First-principles data

| Compound | Case | Method | Remark | Result |
|---|---|---|---|---|
| uncovered, distorted (100) face of TaN in its cubic phase | surface Ta atom (bonded to 5 N, and to Mo of the adsorbate; 0.5 Å below the adsorbate-free surface's top heavy atom) beside the adsorbed product of the step MoO2Cl2 → MoO2Cl* + Cl*, coverage 0.65 per nm² | PBEsol ΔSCF on r²SCAN+rVV10 geometries | its lab check passed, but had no case like this; the thin slab distorts; the surface is metastable, as it has a lower form; the program warned about the relaxation's electronic state; the slab is probably too thin, so it may be 0.4 eV off; the product may have lower forms | ΔBE(Ta 4f7/2) vs. the substrate peak -0.56 eV |
| amorphous InGaZnO4 with 6.9 OH per nm² | Ta atom (in C6H18N3Ta; bonded to 3 N, and to 2 O of the surface) of the adsorbed product of the step O-H* + O-Ta(NMe2)4* → (O)2Ta(NMe2)3* + HNMe2 (earlier: Ta(NMe2)5 binds at O-H and loses NMe2 as HNMe2), coverage 0.86 per nm² | HSE06 ΔSCF on r²SCAN+rVV10 geometries | not checked against measurements; one small patch, and a learned potential made the glass; the surface is metastable, as it has a lower form; the product may have lower forms; less sure for a transition metal in a compound | core-level Ta 4f7/2 binding-energy shift relative to Ta bonded to 5 N in gaseous Ta(NMe2)5 1.03 eV |